DFT results

With PBE, we obtain for cubic Ni4TaTi (No. 216) (remark: doubtful) an electron spin polarization in an energy window around EF of 7.78 %.
With rVV10, we obtain for a sheet of Ge2Sb4SeTe7 (Cm) (2 layers) a cleavage energy of 0.47 J/m2.
Calculations on orthorhombic GaNi2Sb (No. 31) with PET-OMat-S (machine-learned potential) yield a GH of 33.93 GPa and an isotropic Young's modulus in the Voigt–Reuss–Hill (VRH) scheme of 91.39 GPa.
With HSE06@PBE, we obtain for the (010) surface of monoclinic Ga2S3 (Cc) (9.6 Å film) a calculated band-gap energy of 2.97 eV. In experiments on bulk Ga2S3 (Cc), the band gap is 3.4 eV.
With rev-vdW-DF2, we obtain for Hf2S2SeTe (P3m1) (remark: doubtful) a N(E) within ~0.4 eV of EF of 0.201 states/eV per atom.
With TPSS, we obtain for monoclinic Y2LuLaO6 (No. 8) a calculated band-gap energy of 4.07 eV.
Calculations on monoclinic VTiGe2Si2 (No. 5) with LDA (remark: doubtful: it includes the strain energy of another functional's geometry) yield an E_f of -0.46 eV atom⁻¹.
With PBEsol, we obtain for rhombohedral Ti2NiCoO6 (No. 146) (remark: not the ground state) a maximum local spin moment of 2.378 μB.
Calculations on rhombohedral Bi2MnSe2Te2 (No. 160) with PBE+D3(BJ) yield an E_f of -0.30 eV atom⁻¹.
Calculations on a thin film exposing the (100) face of Sr4As2O (ca. 7 Å thick, in the ordered crystal's own setting, outermost Sr sites occupied by Ca) with PBE yield a calculated band-gap energy of 0.00 eV.
With rev-vdW-DF2, we obtain for a sheet of HfZr2S6 (C2/m) (2 layers) an EA of 5.62 eV.
With PBEsol, we obtain for C substituting for As (next to 3 Mg and 1 Sn) in MgSnAs2 (R3m) (1 in 14) (remark: doubtful) a N(E) within ~0.4 eV of EF of 0.189 states/eV per atom.
With LDA, we obtain for InAl5N6 (Cm) a calculated largest Eg near the Fermi energy of 2.742 eV and a calculated HOMO-LUMO gap of 2.742 eV.
Calculations on a 2D slab of hexagonal ordered GaTe0.5Se0.5 (No. 186) (4L) with revTPSS yield a mh* (harmonic average over directions) of 2.319 mₑ.
With r²SCAN+D3(BJ), we obtain for Sb substituting for Pt (next to 2 S and 4 Se) in Pt2SSe3 (Pm) (12.5% Sb) a N(E) within ~0.4 eV of EF of 0.284 states/eV per atom.
Calculations on a neutral Cl-site vacancy (V_Cl) in cubic Rb2SbCl6 (No. 225) (36-atom host supercell, chemical potentials taken from the elemental phases) with MACE-MPA-0 (machine-learned potential) yield a defect formation enthalpy ΔHf of 0.63 eV.